Computed values

1. CsRh$_3$PbS$_2$ (R-3m, no. 166): r²SCAN formation energy -0.46 eV per atom
2. LiScIrGa (F-43m, no. 216): r²SCAN density 8.52 g/cm³, energy above competing phases 52 meV/atom, cohesive energy 4.60 eV/atom, states at Fermi level 0.64 per eV per atom
3. RbTl$_2$F$_3$ (I4/mmm, no. 139): r2SCAN+rVV10 volume 21.2 Å³ per atom
4. Nd$_3$Te$_4$ (I-43d, no. 220): r²SCAN (remark: 4f moments left out) magnetic moment 0.00 μB per atom
5. barium thiocyanate (C2/m, no. 12): r²SCAN magnetic moment 0.00 μB per atom
6. wurtzite cadmium telluride: r2SCAN+rVV10 density 5.75 g/cm³, energy above competing phases -285 meV/atom, cohesive energy 2.43 eV/atom; vs lab value: density = 5.9 g/cm³ (wurtzite, 300 K); CdTe (F-43m): cohesive energy = 99 kcal/mol
7. SrMgHg$_2$ (Fm-3m, no. 225): PBEsol theoretical band gap 0.00 eV
8. Li$_3$NbOCl$_5$ (Cmmm, no. 65): r2SCAN+rVV10 density 2.77 g/cm³, energy above competing phases 41 meV/atom, cohesive energy 4.19 eV/atom
9. CsRb$_2$Au$_5$Zn$_2$ (Amm2, no. 38): r²SCAN magnetic moment 0.00 μB per atom
10. NaMnBi (P4/nmm, no. 129): r²SCAN volume 26.3 Å³ per atom
11. CaMgNiH$_4$ (P2$_1$3, no. 198), carriers: electrons: HSE06 with spin-orbit coupling where it matters electron effective mass 1.69 electron masses
12. CsYHgTe$_3$ (Cmcm, no. 63): r2SCAN+rVV10 lowest optical vibration at Γ 28 cm⁻¹, highest vibration at Γ, with the longitudinal shift 182 cm⁻¹
13. antimony oxybromide (C2/m, no. 12): r2SCAN+D4 energy above competing phases 8 meV/atom
14. La3Sb (Cmcm): r²SCAN volume 35.2 Å³ per atom
15. YPS (Pnma): Boltzmann equation in r2SCAN share of the lattice thermal conductivity that is tunnelling between modes at 300 K by the Boltzmann equation in r2SCAN 3 %, mean lattice thermal conductivity in r2SCAN at 300 K 6.4 W/(m K), ratio of the best direction's lattice thermal conductivity to the worst's at 300 K by the Boltzmann equation in r2SCAN 2.38, lattice thermal conductivity in its worst direction at 300 K by the Boltzmann equation in r2SCAN 3.61 W/(m K), mean width of the phonons, as a share of their frequency, at 300 K by the Boltzmann equation in r2SCAN 0.9 %
16. lanthanum fluoride selenide (P6$_3$/mmc, no. 194), temperature: 300: r²SCAN lattice thermal conductivity in its best direction at 300 K by the Boltzmann equation in r2SCAN 5.33 W/(m K), mean lattice thermal conductivity with one isotope of each element at 300 K by the Boltzmann equation in r2SCAN 5.29 W/(m K), mean width of the phonons, as a share of their frequency, in r2SCAN at 300 K 1.3 %, share of the heat-carrying phonons' scattering that is by four-phonon collisions at 300 K by the Boltzmann equation in r2SCAN 14 %, free path beyond which half of the heat is carried at 300 K by the Boltzmann equation in r2SCAN 18.4 nm
17. K$_2$NiCl$_6$ (Fm-3m, no. 225), start: HSE06: GW (G₀W₀@HSE06) theoretical band gap 2.97 eV
18. Zr$_2$Ga (I4/mcm, no. 140): r2SCAN with the coupling to phonons Sommerfeld coefficient γ in r2SCAN 9.09 mJ/(mol K²)
19. Bi2InPSe3 (P3m1): HSE06 theoretical least direct gap 1.15 eV
20. tetragonal molybdenum disilicide: r2SCAN, from the optical spectrum plasma energy of the free electrons 2.31 eV
21. LiBeSi (P6$_3$/mmc, no. 194): r²SCAN formation energy 0.01 eV per atom
22. Li$_2$PbF$_4$ (I422, no. 97): r²SCAN electronic permittivity 2.70, lowest optical vibration -42 cm⁻¹, highest vibration at Γ, with the longitudinal shift 636 cm⁻¹
23. Ti$_3$MoRe (R3m, no. 160): r²SCAN volume 15.8 Å³ per atom
24. sodium nitrate (R32, no. 155): r²SCAN density 2.24 g/cm³, energy above competing phases 18 meV/atom, cohesive energy 3.86 eV/atom; vs lab value: NaNO3 (R-3c): density = 2260 kg/m³ (solid), cohesive energy = 1795.4 kJ/mol (298 K)
25. Y2ThSe4 (Cmmm): r2SCAN+rVV10, from the optical spectrum plasma energy of the free electrons 3.65 eV
26. ordered AlI$_{0.5}$Br$_{0.5}$ (Cm, no. 8): r2SCAN+rVV10 magnetic moment 0.00 μB per atom
27. LaBe$_2$Si$_2$ (I4/mmm, no. 139): linear response in PBEsol electron-phonon coupling λ 0.59
28. BiZnAsBr$_2$ (Pm, no. 6): HSE06 theoretical least direct gap 1.31 eV
29. SrZn$_2$O$_3$ (Immm, no. 71): r²SCAN density 5.99 g/cm³, energy above competing phases 33 meV/atom, cohesive energy 4.27 eV/atom
30. inverse perovskite Sc$_3$InC: r²SCAN spin polarisation of the current, negative for the minority spin 0.0 %
31. SrZn4 (I4/mmm): r²SCAN formation energy -0.24 eV per atom
32. Li$_2$PbSn$_2$ (I4/mmm, no. 139): r2SCAN+rVV10 formation energy -0.18 eV per atom